Computed values

formula & system & theory & remark & electron-impact ionization rate coefficient (Maxwellian electrons, kT = 2 eV) [m³/s] & electron-impact ionization rate coefficient (Maxwellian electrons, kT = 3 eV) [m³/s] & electron-impact ionization rate coefficient (Maxwellian electrons, kT = 5 eV) [m³/s] & electron-impact ionization rate coefficient (Maxwellian electrons, kT = 10 eV) [m³/s] \\
\hline
gaseous IrS2 & name: iridium disulfide & binary-encounter-Bethe (BEB) theory on G0W0 levels//ωB97X-D3(BJ) & not checked against measurements; spin-contaminated & 6.8e-16 & 4.8e-15 & 2.7e-14 & 1.2e-13 \\
gaseous AlPhCl2 & name: dichloro(phenyl)aluminium & binary-encounter-Bethe (BEB) theory on G0W0 levels//ωB97X-D3(BJ) & not checked against measurements & 5.9e-16 & 4.9e-15 & 3.2e-14 & 1.7e-13 \\